DFT results

Formula	Space group	System	Method	Remark	Result
Co<sub>2</sub>Cu<sub>2</sub>Al	I4/mmm	(101) slab, 8.2 Å film	GGA-PBEsol	-	DOS near E<sub>F</sub> (about ±0.2 eV) 1.026 states/eV per atom; spin polarization near E<sub>F</sub> -57.00 %; max. atomic spin moment m<sub>s</sub> 1.519 μB
YPdAl	Pnma	(001) slab, 3.8 Å film	HSE03	-	DOS near E<sub>F</sub> (about ±0.2 eV) 0.681 states/eV per atom
Mg2Ag3In	P-3m1	-	LDA	-	DOS near E<sub>F</sub> (about ±0.2 eV) 0.235 states/eV per atom
NbRuP	Pnma	(001) surface, 3.6 Å film	HSE	-	DOS near E<sub>F</sub> (about ±0.2 eV) 0.610 states/eV per atom
TlFeBr3	Pnma	(001) surface, 22.6 Å film	GGA-PBEsol	-	DOS near E<sub>F</sub> (about ±0.2 eV) 0.783 states/eV per atom; spin polarization near E<sub>F</sub> -100 %; max. atomic spin moment m<sub>s</sub> 3.476 μB
NiCu<sub>5</sub>	P-3m1	(11-20) slab, 3.8 Å film	HSE	doubtful	DOS near E<sub>F</sub> (about ±0.2 eV) 0.281 states/eV per atom
ordered Zr<sub>1.5</sub>Ti<sub>0.5</sub>MoN<sub>3</sub>	C2/m	(100) slab, 15.5 Å film	HSE03	-	DOS near E<sub>F</sub> (about ±0.2 eV) 0.499 states/eV per atom
BaAu<sub>4</sub>As<sub>2</sub>	C2/m	(100) slab, 12.0 Å film	HISS	-	DOS near E<sub>F</sub> (about ±0.2 eV) 0.085 states/eV per atom
Y<sub>5</sub>Ru<sub>4</sub>Ni	P4/mmm	(101) slab, 6.6 Å film	r²SCAN	-	DOS near E<sub>F</sub> (about ±0.2 eV) 0.871 states/eV per atom
SrTiSn<sub>3</sub>	P6<sub>3</sub>/mmc	-	HISS	-	DOS near E<sub>F</sub> (about ±0.2 eV) 0.342 states/eV per atom
Sc<sub>3</sub>GaO	-	slab model of the (110) surface, about 13 Å thick (on the ordered crystal's own axes), with In for the outermost Sc	r²SCAN	-	DOS near E<sub>F</sub> (about ±0.2 eV) 0.533 states/eV per atom
Nb<sub>5</sub>Pd<sub>4</sub>Au	P4/mmm	(110) slab, 3.9 Å film	LDA	-	DOS near E<sub>F</sub> (about ±0.2 eV) 1.215 states/eV per atom
Ba<sub>2</sub>LaAu	P4mm	(110) slab, 5.5 Å film	HSEsol+SOC	-	DOS near E<sub>F</sub> (about ±0.2 eV) 1.026 states/eV per atom
PdNiP	-	slab model of the (100) surface, about 14 Å thick (on the ordered crystal's own axes), with Mn for the outermost Ni	GGA-PBEsol	-	DOS near E<sub>F</sub> (about ±0.2 eV) 0.523 states/eV per atom; spin polarization near E<sub>F</sub> -10.29 %; max. atomic spin moment m<sub>s</sub> 2.838 μB
In<sub>4</sub>GeS<sub>3</sub>	I4/mmm	(100) slab, 11.2 Å film	HSE	-	DOS near E<sub>F</sub> (about ±0.2 eV) 0.188 states/eV per atom
BaTiBi3	P63/mmc	(10-10) surface, 19.5 Å film	HSE	-	DOS near E<sub>F</sub> (about ±0.2 eV) 0.453 states/eV per atom
Sr<sub>2</sub>SnSb<sub>2</sub>	P4/mbm	(100) slab, 16.4 Å film	LDA	doubtful	DOS near E<sub>F</sub> (about ±0.2 eV) 0.311 states/eV per atom
aluminum (Al)	I4/mmm	(110) slab, 10.0 Å film	r²SCAN	doubtful	DOS near E<sub>F</sub> (about ±0.2 eV) 0.380 states/eV per atom
Y<sub>2</sub>PtSi	-	slab model of the (001) surface, about 7 Å thick (on the ordered crystal's own axes), with La for the outermost Y	HSE	-	DOS near E<sub>F</sub> (about ±0.2 eV) 0.196 states/eV per atom
Mg<sub>3</sub>Y<sub>2</sub>Co<sub>2</sub>	Cmmm	-	GGA-PBEsol	-	DOS near E<sub>F</sub> (about ±0.2 eV) 0.740 states/eV per atom
YOs<sub>2</sub>Si<sub>2</sub>	I4/mmm	(100) slab, 4.1 Å film	HSE	-	DOS near E<sub>F</sub> (about ±0.2 eV) 0.723 states/eV per atom
Cu<sub>2</sub>Sn<sub>3</sub>	P6<sub>3</sub>/mmc	(0001) slab, 18.8 Å film	GGA-PBEsol	-	DOS near E<sub>F</sub> (about ±0.2 eV) 0.377 states/eV per atom
NiAu<sub>5</sub>	-	slab model of the (100) surface, about 13 Å thick ({100} on the underlying tetragonal axes)	MGGAC	-	DOS near E<sub>F</sub> (about ±0.2 eV) 0.450 states/eV per atom
Mo3Cr4	I4/mmm	(110) surface, 4.2 Å film	LDA	-	DOS near E<sub>F</sub> (about ±0.2 eV) 1.246 states/eV per atom